Computed values

We ran DFT-r2SCAN on Ag3HfF7 in Cm, monoclinic (remark: without LO-TO splitting) and found that its ω_max(Γ) is 555 cm⁻¹.